Calculated properties

GGA-PBEsol gives the Ta-Ir-Co compound TaIrCo4 (F-43m, cubic) (ε_biax = +1.5% in the (001) plane, all other strains zero) a magnetization M of 0.91 μB/atom. r2SCAN+rVV10 predicts that TiVMn2S8 (titanium vanadium manganese sulfide) (P1, triclinic) has a magnetization M of 0.58 μB/atom. r2SCAN meta-GGA gives the Mn-Pt-Ni compound Mn3Pt4Ni4 (Immm, orthorhombic) (-1.5% biaxial strain parallel to (001)) (remark: not the ground state) a magnetization M of 1.36 μB/atom. GGA-PBEsol gives Co4GeSi (P4/mmm) (on the lattice of Pt4GeSi) a magnetization M of 0.58 μB/atom.